First-principles data

TmTh2Pt2AgSn3 (P3m1) (carriers: holes) was studied in full matrix elements in PBEsol, on HSE06's bands, where its hole mobility from full matrix elements equals 390 cm²/(V s).
Within r2SCAN, Reuss's bound at 300 K, rhombohedral lanthanum oxyfluoride is found to have a Reuss bulk modulus at 300 K by r2SCAN of 111.8 GPa.